Calculated properties

| compound | case | theory | remark | initial-state contribution to the O 1s binding energy shift from the average over O atoms in the defect-free film [eV] | O 1s binding energy shift without final-state effects, relative to the same atom in the absence of the defect [eV] |
|---|---|---|---|---|---|
| amorphous InGaZnO4 generated with a cooling rate of 3 K/ps | O atom (bonded to 3 In and 1 Zn; 3.47 Å from the defect) at an O vacancy holding one H (charge -1; as H on metal; the missing O was bonded to 1 In, 1 Ga and 2 Zn; nearest metals Ga at 1.7 Å, Zn at 1.9 Å, In at 2.4 Å, Zn at 2.5 Å and Ga at 3.5 Å) | DFT-r2SCAN | not checked against measurements; a learned potential made the glass; it may ionize in a larger cell; metals trap two of the electrons, and in HSE06 such forms are almost never as stable as charge +1; without the cell's charged background, about 0.2 eV higher per unit of positive charge; with the core hole its sign may differ | -0.13 | 0.04 |